r2SCAN run on Ga₂Sc₃N₅ (C2/m) finished: harmonic mean of the directional hole effective masses = 0.485 m0
PBEsol run on Ta₂RuCo (P4/mmm), pressurized to 8 GPa finished: calculated band-gap energy = 0.00 eV